Simulation summary

(O₂)_i in a-InGaZnO₄ (270 K/ps quench) (located by a void, where at net charge 0 it sits as triplet molecular O₂, one O free of metal bonds and the other forming a 2.59 Å In–O bond, electron chemical potential at the CBM, gaseous O₂ as reference state) was studied in r2SCAN (remark: a learned potential made the glass; not checked against measurements, and a related check on crystals missed; without dispersion; one site in one model; in a larger cell the conduction band may take its electrons), where its ΔE_f (charge -2) equals -0.64 eV. an interstitial N2 molecule in amorphous In-Ga-Zn oxide (In:Ga:Zn = 2:1:1) (at a site beside a void where it rests at charge 0 as an N2 molecule, with N bonded to In at 2.53 Å, and N bonded to Zn at 2.36 Å, In at 2.61 Å, Fermi level at the conduction band minimum, against N2 gas) was studied in DD-PBE0 (remark: a learned potential made the glass; not checked against measurements; without dispersion; one site in one model), where its ΔE_f (charge 0) equals 1.61 eV. acac adsorbed on Al-terminated θ-CuAl2(001) (acac: acetylacetonate) was studied in r2SCAN+rVV10//rev-vdW-DF2 (remark: the same calculation in rev-vdW-DF2 missed its lab check; the surface itself rearranges), where its formation energy E_f with respect to gaseous CH₄, H₂O and H₂ equals 3.07 eV. a single N-for-O substitution in an amorphous oxide with cation composition In:Ga:Zn = 10:1:1 (O site, originally CN = 3 with r(O–Ga) = 1.84, 1.86 Å and r(O–Zn) = 1.94 Å, E_C − E_F = 0, w.r.t. ½N₂ and ½O₂) was studied in HSE06 (remark: a learned potential made the glass; not checked against measurements, and a related check on crystals missed; one site in one model; includes a lasting rearrangement of the glass), where its ΔE_f (charge +1) equals 4.14 eV and its ΔE_f (charge -1) equals 4.17 eV. CH₂C(O)O on the (111) surface of rhodium was studied in optB88-vdW//rev-vdW-DF2 (remark: the same calculation in rev-vdW-DF2 missed its lab check), where its formation energy E_f with respect to gaseous CH₄, H₂O and H₂ equals 2.20 eV. Within optB88-vdW//rev-vdW-DF2, atomic H on W(110) (remark: the same calculation in rev-vdW-DF2 missed its lab check) is found to have an energy of formation from H₂(g) of -0.68 eV. Within r2SCAN+rVV10//rev-vdW-DF2, Si₂ adsorbed on the Al/Ni termination of NiAl(110) (remark: the same calculation in rev-vdW-DF2 missed its lab check) is found to have a formation energy ΔE_f with respect to gaseous SiH₄ and H₂ of -0.17 eV. Within r2SCAN, substitutional F on the O site in amorphous Ga-Zn-O (Ga:Zn = 5:1) (O site originally coordinated by two Ga (1.90, 1.92 Å) and two Zn (2.01, 2.12 Å), Fermi level at the CBM, relative to ½F₂ and ½O₂) (remark: a learned potential made the glass; not checked against measurements; one site in one model) is found to have a ΔE_f (charge +1) of -0.17 eV and a ΔE_f (charge -1) of 0.58 eV.